Calculated properties

compound & space group & system & functional & remark & result \\
\hline
CdBa$_2$B$_2$O$_6$ & - & (100) film, ~8 Å thick, outermost Ba replaced by Sr & DFT-PBEsol & - & ionization energy 4.77 eV \\
Ga$_2$Au$_2$Sr & Cmme & mercury incorporated on the gallium sublattice (HgGa) (5-fold site), 1 of 12 replaced & DFT-r2SCAN & - & substitutional energy 0.52 eV \\
BiNa$_2$Rb(110) & Fm$\bar{3}$m & 16.9 Å thick & DFT-PBEsol & - & work function φ 2.84 eV \\
PbBaI & R$\bar{3}$m & sheet, 2-layer & HSE03 & - & theoretical bandgap 0.00 eV \\
GaNi$_3$La$_2$Ge$_4$ & P$\bar{4}$m2 & neutral germanium self-interstitial ($\mathrm{Ge_{i}}$), 30-atom supercell, elemental reference states & DFT-PBEsol & - & E$_{form}$ 2.46 eV \\
CuGeF$_6$ & P$\bar{1}$ & - & HISS & - & theoretical HOMO-LUMO gap 6.037 eV; maximum atom-resolved spin moment 0.883 μB \\
In$_3$Cs & F222 & - & DFT-r2SCAN & - & lattice constant a 10.08 angstrom; b lattice parameter 10.08 angstrom; length of lattice vector c 16.92 angstrom \\
Ni$_7$HfAs$_2$ & I4/mmm & neutral nickel-site vacancy (VNi) (4-fold site), 50-atom supercell, elemental reference states & MACE-MPA-0 (machine-learned potential) & - & E$_{form}$ 0.16 eV \\
ZrCdF$_6$(001) & Fm$\bar{3}$m & 4.2 Å thick & HSEsol & - & E$_{vac}$ − E$_{CBM}$ 4.13 eV \\
Al$_4$CO$_4$ & Cmc2$_1$ & indium incorporated on the aluminum sublattice (InAl) (site 2 of 3), 1 of 24 replaced & DFT-HSE06 & - & theoretical widest band gap in the vicinity of the Fermi level 4.878 eV; theoretical HOMO-LUMO gap 4.878 eV \\
La2Lu4IrTe2 & Amm2 & - & DFT-PBEsol & - & theoretical bandgap 0.00 eV \\
SnB$_2$TiO$_6$ & R$\bar{3}$ & tantalum incorporated on the titanium sublattice (TaTi), 1 of 4 replaced & RS-DDH & doubtful: the cells may differ in a second way, such as a distortion that only some of them made, so their differences needn't come from the stated change & theoretical widest band gap in the vicinity of the Fermi level 2.642 eV \\
NbHf$_2$C$_3$ & P$\bar{3}$m1 & - & TM & - & N(E) within ~0.4 eV of E$_F$ 0.247 states/eV per atom \\
La2Pd2O5 & P42/m & (101) surface, 8.5 Å film & TASK & - & E$_{vac}$ − E$_{CBM}$ 3.05 eV \\
Sn$_2$NiPd(10$\bar{1}$0) & P$\bar{3}$m1 & 13.9 Å thick & DFT (LDA) & - & work function φ 4.47 eV \\
AlZn$_8$Mg$_3$ & R3m & calcium incorporated on the magnesium sublattice (CaMg) (next to 1 Al, 3 Mg and 12 Zn), x_Ca = 16.7% & DFT-HSE06 & - & N(E) within ~0.4 eV of E$_F$ 0.288 states/eV per atom \\
Cd$_3$STe$_2$(11$\bar{2}$0) & P3m1 & 6.6 Å thick & HISS & - & theoretical minimum direct band gap 2.635 eV \\
SnPdY & P$\bar{6}$2m & - & PET-OMAD-S (machine-learned potential) & - & second-order elastic constant C$_{44}$ 55.74 GPa; Poisson's ratio (Hill) 0.325 \\
Au$_2$Y$_5$Sb & I4/mcm & neutral yttrium self-interstitial ($\mathrm{Y_{i}}$), calculated in a cell of 32 atoms & DFT (LDA) & - & N(E) within ~0.4 eV of E$_F$ 0.911 states/eV per atom \\
CsCl-type AgY & - & neutral yttrium-on-silver antisite (YAg), calculated in a cell of 32 atoms & DFT-PBEsol & - & N(E) within ~0.4 eV of E$_F$ 0.976 states/eV per atom \\
kagome metal V$_3$KSb$_5$ & - & neutral vanadium-site vacancy ($\mathrm{v_{V}}$), 27-atom supercell, elemental reference states & DFT-r2SCAN & - & E$_{form}$ 1.33 eV \\
MnNb$_5$ & P4/mmm & - & DFT-r2SCAN & - & N(E) within ~0.4 eV of E$_F$ 0.936 states/eV per atom \\
SnAgCsCl$_6$(11$\bar{2}$0) & P312 & 13.6 Å thick & HSEsol & - & theoretical bandgap 3.00 eV \\
Bi$_4$Ca$_4$SrBa$_3$S$_2$ & Amm2 & - & DFT-HSE06 & - & mixing enthalpy with respect to I4/mmm Sr$_2$Ca$_2$Bi$_2$S and I4/mmm Ba$_2$Ca$_2$Bi$_2$S 1.970 meV atom⁻¹ \\
Al$_6$Ni$_2$CoRu$_3$ & Amm2 & neutral cobalt-on-aluminum antisite (CoAl) (next to 6 Al, 4 Ni and 4 Ru), calculated in a cell of 24 atoms & DFT-PBEsol & - & N(E) within ~0.4 eV of E$_F$ 0.631 states/eV per atom; degree of spin polarisation around E$_F$ -13.73 %; total magnetic moment per cell 2.19 μB; maximum atom-resolved spin moment 1.430 μB \\
Ca2Zn3Al & P63/mmc & (10-10) surface, 9.6 Å film & DFT-PBEsol & - & surface energy γ 0.86 J/m2 \\
WNb$_3$HfC$_5$ & R3m & neutral hafnium-on-niobium antisite (HfNb) (site 1 of 3), calculated in a cell of 40 atoms & HISS & - & N(E) within ~0.4 eV of E$_F$ 0.248 states/eV per atom \\
Zn$_2$MgTe$_3$(010) & Cc & 13.2 Å thick & DFT-PBEsol & - & surface energy γ 0.35 J/m2 \\
Cu$_2$PtFe(110) & P4mm & 3.8 Å thick & DFT-r2SCAN & - & N(E) within ~0.2 eV of E$_F$ 0.583 states/eV per atom; degree of spin polarisation around E$_F$ -48.13 %; maximum atom-resolved spin moment 3.310 μB \\
Zn$_6$AuPd$_3$Ni$_2$ & I4mm & - & DFT-PBEsol & - & bulk modulus B 164 GPa \\
Si2GeSn & I212121 & neutral Ge vacancy, 32-atom cell & DFT-PBEsol & - & average outward displacement of the defect's nearest neighbors -0.415 angstrom; maximum change in position of a host atom 1.088 angstrom \\
monoclinic TaLaO$_4$ & - & scandium incorporated on the lanthanum sublattice (ScLa), 1 of 4 replaced & DFT-HSE06 & - & theoretical widest band gap in the vicinity of the Fermi level 5.159 eV; theoretical HOMO-LUMO gap 5.159 eV \\